Simulation summary

Task: estimate the r2SCAN-D4/SMD//B3LYP-D4 with no outer waters result for the aqueous conversion of [AsCl3] (trigonal pyramidal, singlet) to [AsCl3(H2O)] (seesaw, singlet) (balanced with H2O(l)) (remark: not checked against measurements).
Answer: standard Gibbs free energy change at 25 °C 8.9 kJ mol⁻¹

Task: estimate the r2SCAN-D4/SMD//B3LYP-D4 with no outer waters result for the aqueous conversion of [Ru(OH)4(H2O)2] (octahedral, triplet) to [Ru(OH)4(H2O)] (trigonal bipyramidal, singlet) (balanced by liquid water) (remark: not checked against measurements).
Answer: standard Gibbs free energy change at 25 °C 13.5 kJ mol⁻¹

Q: What does r2SCAN-D4/SMD//B3LYP-D4 with no outer waters give for the aqueous conversion of [In(C5HF6O2)(H2O)4]²⁺ (octahedral, singlet, ligand bound by 2 carbonyl O) to [In(C5HF6O2)(H2O)6]²⁺ (square antiprismatic, singlet, ligand bound by 2 carbonyl O) (balanced by liquid water; ligand, in any protonation state: hexafluoroacetylacetonate) (remark: not checked against measurements)?
A: The standard Gibbs free energy change at 25 °C is 15.6 kJ mol⁻¹.

Q: What does ωB97M-V/SMD//B3LYP-D4 with no outer waters give for the aqueous conversion of [Ru(C4H3O6)(H2O)3] (octahedral, doublet, ligand bound by 1 alcohol O and 2 carboxyl O, protonated at alcohol O) to [Ru(C4H4O6)(OH)(H2O)3] (octahedral, doublet, ligand bound by 1 alcohol O and 1 carboxyl O, protonated at alcohol O and carboxyl O) (balanced by liquid water; ligand, in any protonation state: L-tartrate) (remark: not checked against measurements)?
A: The standard Gibbs free energy change at 25 °C is 26.6 kJ mol⁻¹.